Calculated properties

Formula	Symmetry	Case	Functional	Remark	Electron affinity [eV]	lab value
SiGe(11-20) slab	P3m1	slab thickness 6.0 Å, H-passivated	r2SCAN+SOC	-	3.2	-
Pb4S3Se(10-10) slab	R-3m	3.6 Å thick film	LDA	-	4.2	-
w-BN	P63mc	(11-20) surface, 5.1 Å film	HSE06@PBE	-	2.0	BN (cubic, F-43m): electron affinity -0.3 eV
wurtzite InN	P63mc	(10-10) surface, 12.2 Å film	PBE	-	4.8	InN (P63mc): electron affinity 5.8 eV
Pb4SSe2Te	Cm	2D slab, 1-layer slab	rev-vdW-DF2	doubtful	3.5	-
InGaSSe	-	sheet	PBEsol	doubtful	4.0	-
tetragonal lithium indate(100) slab	-	6.5 Å thick film	PBE	-	3.6	-
LiCuS	P63/mmc	(11-20) surface, 7.8 Å film	PBE	-	3.2	-
K2GeF6	P-3m1	(10-10) surface, 14.6 Å film	PBEsol	-	1.4	-
cubic indium monophosphide(110) slab	F-43m	8.4 Å thick film	HSE06@PBE	-	3.8	electron affinity 4.38 eV (single crystal, (110) face, photoelectric threshold minus gap)
AgLi2Sb(100) slab	Cmcm	8.1 Å thick film	PBE	-	3.0	-
SnGeS2	Pmc21	2D slab, layer count 3	HSE06@PBE	doubtful	4.1	-